PF₃-precovered Ru(0001) (2.9 PF₃ per nm²) with adsorbed NH₂NH, supercell area of 1.02 nm²; r2SCAN+rVV10//rev-vdW-DF2 (remark: the same calculation in rev-vdW-DF2 missed its lab check on clean surfaces); formation energy (against NH3(g) and H2(g)): -0.09 eV; change in adsorption energy from the clean surface (positive if weaker): -0.15 eV
AlH2(N(CH3)3) adsorbed on Al-terminated D023-ZrAl3(110); optB88-vdW//rev-vdW-DF2 (remark: the same calculation in rev-vdW-DF2 missed its lab check); formation energy (against Al(s), CH4(g), NH3(g) and H2(g)): 0.95 eV